Computed values

Ti2Ta3C4O [#166] | DFT-r2SCAN | shear modulus: 178 GPa | Young's modulus: 443 GPa
Ba3RuH6O [P4/mbm] | DFT-r2SCAN | shear modulus: 31 GPa | Young's modulus: 79 GPa
Cs2SeO3 [#164] | DFT-r2SCAN | shear modulus: 7 GPa | Young's modulus: 20 GPa
Sr2NiTiO5 [#123] | r2SCAN+rVV10 | shear modulus: 90 GPa | Young's modulus: 230 GPa
CsCuO2 [Cmcm] | r2SCAN+U | shear modulus: 13 GPa | Young's modulus: 34 GPa
LiNbCoGa [#216] | DFT-r2SCAN | shear modulus: 97 GPa | Young's modulus: 243 GPa
HfBeC [#194] | DFT-r2SCAN | shear modulus: 216 GPa | Young's modulus: 492 GPa
CuPt-ordered InAlP2 [#160] | DFT-r2SCAN | shear modulus: 42 GPa | Young's modulus: 106 GPa
AuZn2 [#189] | DFT-r2SCAN | shear modulus: 27 GPa | Young's modulus: 75 GPa
KGaO2 [Pna21] | DFT-r2SCAN | shear modulus: 30 GPa | Young's modulus: 78 GPa
Na2CuTiO4 [#2] | r2SCAN+U | shear modulus: 67 GPa | Young's modulus: 169 GPa
WMoSe4 [#187] | r2SCAN+rVV10 | shear modulus: 35 GPa | Young's modulus: 85 GPa